First-principles data

diffusion of C along the boundary of a Σ7 (321)[-111] symmetric tilt bicrystal of fcc Cu by RPBE (remark: the same calculation in r2SCAN missed its lab check) => segregation energy, E_seg, with respect to the most stable bulk site in Cu (negative for attraction) -0.46 eV